Simulation summary

compound	space group	functional	result
ZrNbCo	Imma, no. 74	r²SCAN	Nb–Co nearest-neighbor distance 2.59 Å; Zr–Co nearest-neighbor distance 2.89 Å
Ti4VZn	C2/m, no. 12	r²SCAN	Ti 3d PDOS per atom integrated over occupied states 3.0; band center ε_3d − E_F of occupied Ti states -1.29 eV; V 3d PDOS per atom integrated over occupied states 3.9; band center ε_3d − E_F of occupied V states -1.76 eV; Zn 3d PDOS per atom integrated over occupied states 9.9; band center ε_3d − E_F of occupied Zn states -7.21 eV